Relaxed structures from a DFT study of SiH3SiHSiH3 adsorbed on Si-terminated CoSi2(111) precovered with 1.8 PF3 per nm²

They can include metastable forms and reference structures, such as a clean host or a free molecule. Learned potentials proposed many of the starting structures, and made any amorphous part.

A slab (Co36F6H7P2Si75), relaxed in rev-vdW-DF2 with the first 54 atoms held:
126
Lattice="11.3475 0 0 -5.6737 9.8272 0 0 0 27.5" pbc="T T F"
Si 0 2.184 6
Si 3.783 2.184 6
Si 7.565 2.184 6
Si -1.891 5.46 6
Si 1.891 5.46 6
Si 5.674 5.46 6
Si -3.782 8.735 6
Si 0 8.735 6
Si 3.783 8.735 6
Co 1.891 1.092 6.772
Co 5.674 1.092 6.772
Co 9.456 1.092 6.772
Co 0 4.368 6.772
Co 3.783 4.368 6.772
Co 7.565 4.368 6.772
Co -1.891 7.643 6.772
Co 1.891 7.643 6.772
Co 5.674 7.643 6.772
Si 0 0 7.544
Si 3.783 0 7.544
Si 7.565 0 7.544
Si -1.891 3.276 7.544
Si 1.891 3.276 7.544
Si 5.674 3.276 7.544
Si -3.783 6.552 7.544
Si 0 6.552 7.544
Si 3.783 6.552 7.544
Si 1.891 1.092 9.088
Si 5.674 1.092 9.088
Si 9.456 1.092 9.088
Si 0 4.368 9.088
Si 3.783 4.368 9.088
Si 7.565 4.368 9.088
Si -1.891 7.643 9.088
Si 1.891 7.643 9.088
Si 5.674 7.643 9.088
Co 0 0 9.861
Co 3.783 0 9.861
Co 7.565 0 9.861
Co -1.891 3.276 9.861
Co 1.891 3.276 9.861
Co 5.674 3.276 9.861
Co -3.783 6.552 9.861
Co 0 6.552 9.861
Co 3.783 6.552 9.861
Si 0 2.184 10.633
Si 3.783 2.184 10.633
Si 7.565 2.184 10.633
Si -1.891 5.46 10.633
Si 1.891 5.46 10.633
Si 5.674 5.46 10.633
Si -3.782 8.735 10.633
Si 0 8.735 10.633
Si 3.783 8.735 10.633
Si 3.787 0.02 12.18
Si -1.885 3.296 12.184
Si 1.889 3.268 12.173
Si 5.686 3.267 12.175
Si 0.025 6.539 12.179
Si 7.551 6.538 12.18
Si 3.788 6.557 12.174
Si -5.647 9.813 12.184
Si 1.877 9.813 12.184
Co -0.002 2.175 12.928
Co 7.578 2.176 12.928
Co 3.789 8.742 12.927
Co 3.786 2.209 12.964
Co 1.921 5.442 12.958
Co 5.653 5.442 12.961
Co -1.886 5.49 12.956
Co -3.75 8.718 12.96
Co -0.022 8.719 12.958
Si 1.891 1.09 13.698
Si 5.676 1.092 13.696
Si 9.457 1.092 13.712
Si 0.002 4.365 13.689
Si 7.569 4.366 13.69
Si 1.894 7.644 13.688
Si 5.675 7.644 13.693
Si 3.783 4.367 13.751
Si -1.89 7.644 13.762
Si -0.039 2.171 15.212
Si 7.591 2.171 15.216
Si 3.779 8.777 15.213
Si 3.768 2.242 15.262
Si 1.931 5.432 15.253
Si 5.62 5.44 15.257
Si -1.9 5.509 15.259
Si -3.748 8.715 15.264
Si -0.042 8.723 15.262
Co 1.876 1.093 16.002
Co 5.666 1.102 15.998
Co -0.011 4.371 15.987
Co 7.557 4.376 15.989
Co 1.884 7.651 15.984
Co 5.665 7.65 15.994
Co 9.447 1.098 16.121
Co 3.771 4.373 16.401
Co -1.894 7.649 16.4
Si 5.758 3.232 16.646
Si -1.903 3.322 16.64
Si 0.088 6.501 16.644
Si 3.771 6.667 16.644
Si 1.849 9.812 16.64
Si 3.774 0.113 16.656
Si 1.778 3.223 16.663
Si 7.466 6.507 16.657
Si -5.658 9.811 16.653
Si 9.647 1.126 18.491
P 3.768 4.373 18.465
P -1.855 7.638 18.465
H -0.601 2.055 18.961
H 6.942 2.848 19.223
F -0.636 8.285 19.241
F 3.78 3.006 19.264
F 2.58 5.049 19.264
F 4.949 5.067 19.262
F -1.88 6.266 19.255
H 3.545 7.859 19.308
F -3.001 8.352 19.289
H 5.849 8.532 19.723
Si 7.764 1.745 19.808
Si 4.429 8.979 19.755
H 6.89 0.551 20.015
H 8.306 2.19 21.128
H 4.065 9.332 21.164

A slab (Co36F6H7P2Si75), relaxed in rev-vdW-DF2 with the first 54 atoms held:
126
Lattice="11.3475 0 0 -5.6737 9.8272 0 0 0 27.5" pbc="T T F"
Si 0 2.184 6
Si 3.783 2.184 6
Si 7.565 2.184 6
Si -1.891 5.46 6
Si 1.891 5.46 6
Si 5.674 5.46 6
Si -3.782 8.735 6
Si 0 8.735 6
Si 3.783 8.735 6
Co 1.891 1.092 6.772
Co 5.674 1.092 6.772
Co 9.456 1.092 6.772
Co 0 4.368 6.772
Co 3.783 4.368 6.772
Co 7.565 4.368 6.772
Co -1.891 7.643 6.772
Co 1.891 7.643 6.772
Co 5.674 7.643 6.772
Si 0 0 7.544
Si 3.783 0 7.544
Si 7.565 0 7.544
Si -1.891 3.276 7.544
Si 1.891 3.276 7.544
Si 5.674 3.276 7.544
Si -3.783 6.552 7.544
Si 0 6.552 7.544
Si 3.783 6.552 7.544
Si 1.891 1.092 9.088
Si 5.674 1.092 9.088
Si 9.456 1.092 9.088
Si 0 4.368 9.088
Si 3.783 4.368 9.088
Si 7.565 4.368 9.088
Si -1.891 7.643 9.088
Si 1.891 7.643 9.088
Si 5.674 7.643 9.088
Co 0 0 9.861
Co 3.783 0 9.861
Co 7.565 0 9.861
Co -1.891 3.276 9.861
Co 1.891 3.276 9.861
Co 5.674 3.276 9.861
Co -3.783 6.552 9.861
Co 0 6.552 9.861
Co 3.783 6.552 9.861
Si 0 2.184 10.633
Si 3.783 2.184 10.633
Si 7.565 2.184 10.633
Si -1.891 5.46 10.633
Si 1.891 5.46 10.633
Si 5.674 5.46 10.633
Si -3.782 8.735 10.633
Si 0 8.735 10.633
Si 3.783 8.735 10.633
Si 7.57 0.019 12.181
Si -1.877 3.266 12.174
Si 1.898 3.292 12.182
Si 5.671 3.267 12.174
Si -0.017 6.535 12.18
Si 3.809 6.536 12.179
Si -3.778 6.564 12.172
Si -1.866 9.812 12.184
Si 5.66 9.812 12.184
Co 0.016 2.173 12.933
Co 3.778 2.172 12.934
Co -3.777 8.748 12.934
Co 7.57 2.208 12.963
Co -1.917 5.444 12.958
Co 5.708 5.444 12.955
Co 1.896 5.484 12.956
Co 0.031 8.715 12.956
Co 3.761 8.716 12.956
Si 1.892 1.095 13.728
Si 5.674 1.088 13.695
Si 9.461 1.088 13.694
Si 0 4.364 13.681
Si 3.787 4.364 13.681
Si 7.565 4.365 13.75
Si -1.89 7.644 13.694
Si 5.676 7.644 13.694
Si 1.892 7.644 13.757
Si 0.028 2.173 15.225
Si 3.74 2.173 15.225
Si -3.79 8.78 15.22
Si 7.557 2.236 15.259
Si -1.952 5.437 15.253
Si 5.719 5.437 15.251
Si 1.882 5.52 15.256
Si 0.033 8.716 15.26
Si 3.737 8.717 15.261
Co 5.661 1.093 15.994
Co 9.451 1.094 15.993
Co -0.011 4.376 15.969
Co 3.775 4.377 15.969
Co -1.901 7.647 15.995
Co 5.668 7.646 15.995
Co 1.883 1.1 16.16
Co 7.556 4.37 16.4
Co 1.883 7.647 16.398
Si -1.801 3.228 16.643
Si 5.566 3.229 16.64
Si -0.103 6.498 16.643
Si 3.868 6.499 16.645
Si -1.865 9.801 16.64
Si 5.629 9.801 16.637
Si 7.557 0.113 16.666
Si 1.882 3.361 16.69
Si -3.791 6.67 16.662
Si 1.888 1.53 18.41
H 1.88 3.19 18.436
P 7.556 4.38 18.46
P 1.878 7.603 18.459
F 1.879 6.213 19.228
F 7.557 3.011 19.262
F -2.608 5.062 19.264
F 6.371 5.06 19.265
F 0.696 8.265 19.279
F 3.06 8.267 19.281
H -1.073 2.32 19.417
H 4.847 2.347 19.402
Si 0.005 1.384 19.845
Si 3.776 1.408 19.841
H 4.307 0.014 19.87
H 5.158 9.812 19.858
H 0.469 1.757 21.216
H 3.31 1.794 21.208

A slab (Co36F6H7P2Si75), relaxed in rev-vdW-DF2 with the first 54 atoms held:
126
Lattice="11.3475 0 0 -5.6737 9.8272 0 0 0 27.5" pbc="T T F"
Si 0 2.184 6
Si 3.783 2.184 6
Si 7.565 2.184 6
Si -1.891 5.46 6
Si 1.891 5.46 6
Si 5.674 5.46 6
Si -3.782 8.735 6
Si 0 8.735 6
Si 3.783 8.735 6
Co 1.891 1.092 6.772
Co 5.674 1.092 6.772
Co 9.456 1.092 6.772
Co 0 4.368 6.772
Co 3.783 4.368 6.772
Co 7.565 4.368 6.772
Co -1.891 7.643 6.772
Co 1.891 7.643 6.772
Co 5.674 7.643 6.772
Si 0 0 7.544
Si 3.783 0 7.544
Si 7.565 0 7.544
Si -1.891 3.276 7.544
Si 1.891 3.276 7.544
Si 5.674 3.276 7.544
Si -3.783 6.552 7.544
Si 0 6.552 7.544
Si 3.783 6.552 7.544
Si 1.891 1.092 9.088
Si 5.674 1.092 9.088
Si 9.456 1.092 9.088
Si 0 4.368 9.088
Si 3.783 4.368 9.088
Si 7.565 4.368 9.088
Si -1.891 7.643 9.088
Si 1.891 7.643 9.088
Si 5.674 7.643 9.088
Co 0 0 9.861
Co 3.783 0 9.861
Co 7.565 0 9.861
Co -1.891 3.276 9.861
Co 1.891 3.276 9.861
Co 5.674 3.276 9.861
Co -3.783 6.552 9.861
Co 0 6.552 9.861
Co 3.783 6.552 9.861
Si 0 2.184 10.633
Si 3.783 2.184 10.633
Si 7.565 2.184 10.633
Si -1.891 5.46 10.633
Si 1.891 5.46 10.633
Si 5.674 5.46 10.633
Si -3.782 8.735 10.633
Si 0 8.735 10.633
Si 3.783 8.735 10.633
Si -0.009 0.019 12.171
Si 7.58 0.01 12.188
Si 1.893 3.277 12.163
Si 5.674 3.31 12.176
Si 9.44 3.275 12.159
Si -3.769 6.536 12.164
Si -0.021 6.542 12.175
Si 3.779 6.528 12.184
Si -1.912 9.816 12.177
Co -0.005 2.214 12.948
Co 3.789 2.188 12.911
Co -3.813 8.72 12.947
Co -0.003 8.735 12.913
Co 7.551 2.214 12.97
Co -1.896 5.428 13.013
Co 1.864 5.445 12.964
Co 5.699 5.479 13.025
Co 3.8 8.719 12.952
Si 1.886 1.095 13.674
Si 5.663 1.091 13.69
Si 9.45 1.094 13.677
Si -0.007 4.368 13.736
Si 3.777 4.367 13.692
Si -1.901 7.65 13.678
Si 1.883 7.647 13.685
Si 5.669 7.652 13.745
Si 7.561 4.37 13.777
Si 0.005 2.243 15.232
Si 3.759 2.158 15.175
Si -3.841 8.761 15.231
Si -0.027 8.766 15.191
Si 7.507 2.203 15.254
Si -1.884 5.422 15.305
Si 1.822 5.432 15.258
Si 5.682 5.514 15.325
Si 3.804 8.716 15.25
Co 1.872 1.107 15.986
Co 9.433 1.095 15.965
Co 3.765 4.372 15.987
Co -1.923 7.647 15.971
Co 1.868 7.647 15.991
Co 5.632 1.08 16.072
Co 7.56 4.339 16.419
Co -0.015 4.377 16.433
Co 5.658 7.664 16.416
Si -0.021 0.131 16.644
Si 5.58 3.272 16.622
Si 3.671 6.507 16.648
Si -0.024 6.677 16.648
Si -1.947 9.805 16.634
Si 1.9 9.806 16.596
Si 1.977 3.223 16.663
Si 9.446 3.167 16.655
Si -3.715 6.615 16.658
H 7.792 5.264 17.69
Si 5.532 1.441 18.371
P 0.032 4.415 18.488
P 5.599 7.748 18.469
Si 7.13 3.352 18.578
H 4.211 1.907 18.935
H 8.342 2.597 19.055
F 4.419 8.487 19.224
F 0.056 3.064 19.316
F -1.163 5.092 19.289
F 1.209 5.13 19.271
F 5.532 6.406 19.312
F -4.562 8.411 19.283
H 6.756 4.317 19.651
H 0.128 8.398 19.744
H 2.223 9.656 19.791
Si 0.744 9.746 19.943
H 6.081 0.428 21.308

A slab (Co36F6P2Si72), relaxed in rev-vdW-DF2 with the first 54 atoms held:
116
Lattice="11.3475 0 0 -5.6737 9.8272 0 0 0 27.5" pbc="T T F"
Si 0 2.184 6
Si 3.783 2.184 6
Si 7.565 2.184 6
Si -1.891 5.46 6
Si 1.891 5.46 6
Si 5.674 5.46 6
Si -3.782 8.735 6
Si 0 8.735 6
Si 3.783 8.735 6
Co 1.891 1.092 6.772
Co 5.674 1.092 6.772
Co 9.456 1.092 6.772
Co 0 4.368 6.772
Co 3.783 4.368 6.772
Co 7.565 4.368 6.772
Co -1.891 7.643 6.772
Co 1.891 7.643 6.772
Co 5.674 7.643 6.772
Si 0 0 7.544
Si 3.783 0 7.544
Si 7.565 0 7.544
Si -1.891 3.276 7.544
Si 1.891 3.276 7.544
Si 5.674 3.276 7.544
Si -3.783 6.552 7.544
Si 0 6.552 7.544
Si 3.783 6.552 7.544
Si 1.891 1.092 9.088
Si 5.674 1.092 9.088
Si 9.456 1.092 9.088
Si 0 4.368 9.088
Si 3.783 4.368 9.088
Si 7.565 4.368 9.088
Si -1.891 7.643 9.088
Si 1.891 7.643 9.088
Si 5.674 7.643 9.088
Co 0 0 9.861
Co 3.783 0 9.861
Co 7.565 0 9.861
Co -1.891 3.276 9.861
Co 1.891 3.276 9.861
Co 5.674 3.276 9.861
Co -3.783 6.552 9.861
Co 0 6.552 9.861
Co 3.783 6.552 9.861
Si 0 2.184 10.633
Si 3.783 2.184 10.633
Si 7.565 2.184 10.633
Si -1.891 5.46 10.633
Si 1.891 5.46 10.633
Si 5.674 5.46 10.633
Si -3.782 8.735 10.633
Si 0 8.735 10.633
Si 3.783 8.735 10.633
Si 3.794 0.015 12.186
Si -1.878 3.293 12.187
Si 1.904 3.269 12.174
Si 5.688 3.268 12.174
Si 0.031 6.534 12.186
Si 3.794 6.544 12.174
Si 7.558 6.534 12.186
Si -5.641 9.808 12.188
Si 1.883 9.806 12.187
Co 0.013 2.177 12.916
Co 7.578 2.176 12.916
Co 3.795 8.728 12.916
Co 3.795 2.208 12.962
Co 1.927 5.439 12.961
Co 5.659 5.437 12.962
Co -1.88 5.486 12.962
Co -3.744 8.713 12.962
Co -0.017 8.712 12.962
Si 1.9 1.089 13.694
Si 5.683 1.089 13.694
Si 9.464 1.087 13.681
Si 0.009 4.363 13.695
Si 7.572 4.362 13.694
Si 1.9 7.638 13.695
Si 5.68 7.637 13.694
Si 3.788 4.364 13.762
Si -1.885 7.64 13.789
Si -0.023 2.17 15.206
Si 7.589 2.17 15.205
Si 3.783 8.762 15.206
Si 3.782 2.243 15.264
Si 1.942 5.43 15.263
Si 5.622 5.431 15.264
Si -1.892 5.481 15.275
Si -3.763 8.724 15.274
Si -0.019 8.725 15.275
Co 1.89 1.092 15.991
Co 5.671 1.093 15.99
Co 9.455 1.093 15.999
Co -0.001 4.369 15.992
Co 7.562 4.369 15.99
Co 1.89 7.644 15.992
Co 5.673 7.644 15.991
Co 3.78 4.369 16.392
Co -1.893 7.644 16.394
Si 3.78 0.108 16.645
Si 0.087 6.501 16.646
Si 7.471 6.499 16.645
Si 7.569 0.007 16.672
Si 11.336 0.006 16.674
Si 1.787 3.218 16.668
Si 5.772 3.219 16.668
Si 9.452 3.268 16.672
Si 3.78 6.671 16.668
P 3.777 4.371 18.46
P -1.897 7.647 18.463
F 3.777 3.003 19.256
F 2.593 5.054 19.257
F 4.961 5.054 19.256
F -1.896 6.279 19.256
F -3.081 8.332 19.257
F -0.711 8.331 19.255
